Simulation summary

Within DFT-r2SCAN, intermetallic LaSc2 in P-3m1 is found to have an absorption cross section per particle volume (C_abs/V) for a small sphere immersed in water, 400 to 700 nm of 17 μm²/μm³ and an absorption cross section per particle volume (C_abs/V) for a small sphere immersed in water, 700 to 1350 nm of 4.0 μm²/μm³. Pd5Bi2Se2 in C2/m was studied in DFT-r2SCAN, where its absorption cross section per particle volume (C_abs/V) for a small sphere immersed in water, 400 to 700 nm equals 20 μm²/μm³ and its absorption cross section per particle volume (C_abs/V) for a small sphere immersed in water, 700 to 1350 nm equals 5.3 μm²/μm³.